DFT results

Within PBE0-D3(BJ)/SMD//B3LYP-D4, the aqueous reaction with reactants Si(OH)2(CH3)(OSiH3) and H2O and products Si(OH)3(CH3) and SiH3(OH) (pure water as a continuum only, non-dissociated solutes at 1 mol/L) (remark: checked against only a few measurements) is found to have a Δ_rG(25 °C) of 5.0 kJ/mol.

the formation of GaFCl(OH)(H2O) and Ga(OH)3(H2O) from HCl and Ga(OH)2(OGaF(OH)(H2O))(H2O) in aqueous solution (pure water as a continuum only, non-dissociated solutes at 1 mol/L) was studied in r2SCAN-D4/SMD//B3LYP-D4 (remark: checked against only a few measurements), where its Δ_rG(25 °C) equals -21.8 kJ/mol.

Within r2SCAN-D4/SMD//B3LYP-D4, the aqueous reaction H2O + [SiH2(OH)(BH3)]⁻ → SiH2(OH)2 + [BH4]⁻ (undissociated molecules at 1 mol/L in pure water, no explicit solvent) (remark: checked against only a few measurements) is found to have a Δ_rG(25 °C) of -99.8 kJ/mol.

Within DLPNO-CCSD(T)/CBS//B3LYP-D4 plus ωB97M-V/SMD solvation, the aqueous reaction with reactants Si(OH)3(CH2NH2) and H2O and products CH3(NH2) and Si(OH)4 (pure water as a continuum only, non-dissociated solutes at 1 mol/L) (remark: checked against only a few measurements) is found to have a Δ_rG(25 °C) of -119.5 kJ/mol.

the aqueous reaction with reactants HF and Ga(OH)2(AsH2)(H2O) and products AsH3 and GaF(OH)2(H2O) (pure water as a continuum only, non-dissociated solutes at 1 mol/L) was studied in ωB97M-V/SMD//B3LYP-D4 (remark: checked against only a few measurements; the continuum hydrates HF too weakly), where its Δ_rG(25 °C) equals -44.9 kJ/mol and its change in electronic energy on reaction equals -36.1 kJ/mol.

Within ωB97M-V/C-PCM//B3LYP-D4, the aqueous reaction with reactants H2O2 and Ge(OH)(GeH3)3 and products H2O and Ge(OOH)(GeH3)3 (pure water as a continuum only, non-dissociated solutes at 1 mol/L) (remark: checked against only a few measurements) is found to have a Δ_rG(25 °C) of 3.7 kJ/mol.

the aqueous reaction with reactants HF and GeF(OH)2(OSiH3) and products SiH3(OH) and GeF2(OH)2 (pure water as a continuum only, non-dissociated solutes at 1 mol/L) was studied in PBE0-D3(BJ)/SMD//B3LYP-D4 (remark: checked against only a few measurements; the continuum hydrates HF too weakly), where its Δ_rG(25 °C) equals -16.2 kJ/mol.

Within ωB97M-V/SMD//B3LYP-D4, the aqueous reaction with reactants H2O and Ga(OH)2(SbH2)(H2O) and products Ga(OH)3(H2O) and SbH3 (pure water as a continuum only, non-dissociated solutes at 1 mol/L) (remark: checked against only a few measurements) is found to have a Δ_rG(25 °C) of -0.1 kJ/mol and a change in electronic energy on reaction of 21.6 kJ/mol.

Within DLPNO-CCSD(T)/CBS//B3LYP-D4 plus ωB97M-V/SMD solvation, the aqueous reaction with reactants CH3C(O)OOH and Si(OH)3(GeH3) and products CH3COOH and Si(OH)3(OGeH3) (pure water as a continuum only, non-dissociated solutes at 1 mol/L) (remark: checked against only a few measurements) is found to have a Δ_rG(25 °C) of -477.8 kJ/mol.

the aqueous reaction HF + [BF2(OH)2]⁻ → H2O + [BF3(OH)]⁻ (undissociated molecules at 1 mol/L in pure water, no explicit solvent) was studied in r2SCAN-D4/SMD//B3LYP-D4 (remark: ωB97M-V favors borates' fluorination far too much, to judge by measurements; the continuum hydrates HF too weakly), where its Δ_rG(25 °C) equals -53.7 kJ/mol.

the reaction Si(OH)2(CH3)(OSi(OH)3) + H2O → Si(OH)3(CH3) + Si(OH)4 in aqueous solution (pure water as a continuum only, non-dissociated solutes at 1 mol/L) was studied in PBE0-D3(BJ)/SMD//B3LYP-D4 (remark: checked against only a few measurements), where its Δ_rG(25 °C) equals 4.9 kJ/mol.

Within DLPNO-CCSD(T)/CBS//B3LYP-D4 plus ωB97M-V/SMD solvation, the aqueous reaction HCl + Si(OH)3(NH2) → NH3 + SiCl(OH)3 (undissociated molecules at 1 mol/L in pure water, no explicit solvent) (remark: checked against only a few measurements) is found to have a Δ_rG(25 °C) of -34.6 kJ/mol.

the aqueous reaction with reactants HCl and Ti(OH)3(OTiF3) and products TiF3Cl and Ti(OH)4 (pure water as a continuum only, non-dissociated solutes at 1 mol/L) was studied in ωB97M-V/SMD//B3LYP-D4 (remark: checked against only a few measurements), where its Δ_rG(25 °C) equals 15.8 kJ/mol and its change in electronic energy on reaction equals 25.8 kJ/mol.

Within DLPNO-CCSD(T)/CBS//B3LYP-D4 plus ωB97M-V/SMD solvation, the aqueous reaction with reactants HF and Ti(OH)3(NH2) and products NH3 and TiF(OH)3 (pure water as a continuum only, non-dissociated solutes at 1 mol/L) (remark: checked against only a few measurements; the continuum hydrates HF too weakly) is found to have a Δ_rG(25 °C) of -25.2 kJ/mol.

Within LC-ωPBE-D3(BJ)/SMD//B3LYP-D4, the aqueous reaction with reactants NH2OH and Si(OH)3(CH2SiH3) and products SiH3(CH3) and Si(OH)3(ONH2) (pure water as a continuum only, non-dissociated solutes at 1 mol/L) (remark: checked against only a few measurements) is found to have a Δ_rG(25 °C) of -73.8 kJ/mol.

the reaction HCl + Sn(OH)3(NHSn(OH)3) → Sn(OH)3(NH2) + SnCl(OH)3 in aqueous solution (pure water as a continuum only, non-dissociated solutes at 1 mol/L) was studied in LC-ωPBE-D3(BJ)/SMD//B3LYP-D4 (remark: checked against only a few measurements), where its Δ_rG(25 °C) equals -67.2 kJ/mol.

the aqueous reaction with reactants H2O2 and GeH(OH)2(GeH3) and products H2O and GeH(OH)2(OGeH3) (pure water as a continuum only, non-dissociated solutes at 1 mol/L) was studied in LC-ωPBE-D3(BJ)/SMD//B3LYP-D4 (remark: checked against only a few measurements), where its Δ_rG(25 °C) equals -372.7 kJ/mol.

Within ωB97M-V/SMD//B3LYP-D4, the aqueous reaction with reactants HOCl and Ge(OH)2(SiH3)2 and products HCl and Ge(OH)2(SiH3)(OSiH3) (pure water as a continuum only, non-dissociated solutes at 1 mol/L) (remark: checked against only a few measurements) is found to have a Δ_rG(25 °C) of -371.7 kJ/mol and a change in electronic energy on reaction of -377.4 kJ/mol.

the reaction H2O2 + Ti(OH)3(NHTi(OH)3) → Ti(OH)3(OOH) + Ti(OH)3(NH2) in aqueous solution (pure water as a continuum only, non-dissociated solutes at 1 mol/L) was studied in DLPNO-CCSD(T)/CBS//B3LYP-D4 plus ωB97M-V/SMD solvation (remark: checked against only a few measurements), where its Δ_rG(25 °C) equals -76.2 kJ/mol.

Within PBE0-D3(BJ)/SMD//B3LYP-D4, the aqueous reaction with reactants HF and SiH(GeH3)2(SiH3) and products SiF(GeH3)2(SiH3) and H2 (pure water as a continuum only, non-dissociated solutes at 1 mol/L) (remark: checked against only a few measurements; the continuum hydrates HF too weakly) is found to have a Δ_rG(25 °C) of -59.4 kJ/mol.

the reaction in water with reactants H3PO4 and GaCl2(PH2)(H2O) and products P(O)(OH)2(OGaCl2(H2O)) and PH3 (pure water as a continuum only, non-dissociated solutes at 1 mol/L) was studied in LC-ωPBE-D3(BJ)/SMD//B3LYP-D4 (remark: checked against only a few measurements), where its Δ_rG(25 °C) equals -43.0 kJ/mol.

Within r2SCAN-D4/SMD//B3LYP-D4, the reaction NH2OH + Zr(OH)3(OZr(OH)3) → Zr(OH)3(ONH2) + Zr(OH)4 in aqueous solution (pure water as a continuum only, non-dissociated solutes at 1 mol/L) (remark: checked against only a few measurements) is found to have a Δ_rG(25 °C) of -16.1 kJ/mol.

the aqueous reaction CH3C(O)OOH + H14Si9 (SMILES [SiH2]1[SiH]2[SiH2][SiH]3[SiH2][SiH]1[SiH2][SiH]3[SiH2]2) → CH3COOH + H14OSi9 (SMILES O[Si]12[SiH2][SiH]3[SiH2][SiH]([SiH2][SiH]1[SiH2]3)[SiH2]2) (undissociated molecules at 1 mol/L in pure water, no explicit solvent) was studied in LC-ωPBE-D3(BJ)/SMD//B3LYP-D4 (remark: checked against only a few measurements), where its Δ_rG(25 °C) equals -399.5 kJ/mol.

Within r2SCAN-D4/SMD//B3LYP-D4, the aqueous reaction CH3C(O)OOH + GeF2(SiH3)2 → CH3COOH + GeF2(SiH3)(OSiH3) (undissociated molecules at 1 mol/L in pure water, no explicit solvent) (remark: checked against only a few measurements) is found to have a Δ_rG(25 °C) of -434.6 kJ/mol.

Within LC-ωPBE-D3(BJ)/SMD//B3LYP-D4, the aqueous reaction with reactants NH2OH and SiF(NH2)2(NHSiH3) and products SiF(NH2)2(ONH2) and SiH3(NH2) (pure water as a continuum only, non-dissociated solutes at 1 mol/L) (remark: checked against only a few measurements) is found to have a Δ_rG(25 °C) of -20.2 kJ/mol.

the aqueous reaction C6H18O3Si3 (SMILES C[Si]1(C)O[Si](C)(C)O[Si](C)(C)O1) + H2O → Si(OH)(CH3)2(OSi(CH3)2(OSi(OH)(CH3)2)) (undissociated molecules at 1 mol/L in pure water, no explicit solvent) was studied in ωB97M-V/SMD//B3LYP-D4 (remark: checked against only a few measurements), where its Δ_rG(25 °C) equals 18.1 kJ/mol and its change in electronic energy on reaction equals -13.9 kJ/mol.

the aqueous reaction H13FSi9 (SMILES F[Si]12[SiH2][SiH]3[SiH2][SiH]([SiH2][SiH]1[SiH2]3)[SiH2]2) + H2O2 → H13FOSi9 (SMILES F[Si]12O[SiH]3[SiH2][SiH]([SiH2][SiH]([SiH2]3)[SiH2]1)[SiH2]2) + H2O (pure water as a continuum only, non-dissociated solutes at 1 mol/L) was studied in ωB97M-V/C-PCM//B3LYP-D4 (remark: checked against only a few measurements), where its Δ_rG(25 °C) equals -508.6 kJ/mol.

Within r2SCAN-D4/SMD//B3LYP-D4, the aqueous reaction that forms 2 mol of Sn(OH)3(CH3) from 1 mol each of H2O and Sn(OH)2(CH3)(OSn(OH)2(CH3)) (pure water as a continuum only, non-dissociated solutes at 1 mol/L) (remark: checked against only a few measurements) is found to have a Δ_rG(25 °C) of -9.1 kJ/mol.

Within PBE0-D3(BJ)/SMD//B3LYP-D4, the aqueous reaction with reactants HF and Si(OH)2(OSiH3)(CH2NH2) and products SiF(OH)2(CH2NH2) and SiH3(OH) (pure water as a continuum only, non-dissociated solutes at 1 mol/L) (remark: checked against only a few measurements; the continuum hydrates HF too weakly) is found to have a Δ_rG(25 °C) of -38.2 kJ/mol.

the aqueous reaction HF + Zr(OH)3(NHZr(OH)3) → Zr(OH)3(NH2) + ZrF(OH)3 (undissociated molecules at 1 mol/L in pure water, no explicit solvent) was studied in r2SCAN-D4/SMD//B3LYP-D4 (remark: checked against only a few measurements; the continuum hydrates HF too weakly), where its Δ_rG(25 °C) equals -131.0 kJ/mol.

the aqueous reaction with reactants H2O2 and Si(GeH3)3(SiH2OH) and products H2O and Si(GeH3)3(OSiH2OH) (pure water as a continuum only, non-dissociated solutes at 1 mol/L) was studied in r2SCAN-D4/SMD//B3LYP-D4 (remark: checked against only a few measurements), where its Δ_rG(25 °C) equals -490.9 kJ/mol.

the aqueous reaction with reactants CH3C(O)OOH and Ge(SiH3)2(OSiH3)2 and products CH3COOH and Ge(SiH3)(OSiH3)3 (pure water as a continuum only, non-dissociated solutes at 1 mol/L) was studied in PBE0-D3(BJ)/SMD//B3LYP-D4 (remark: checked against only a few measurements), where its Δ_rG(25 °C) equals -435.2 kJ/mol.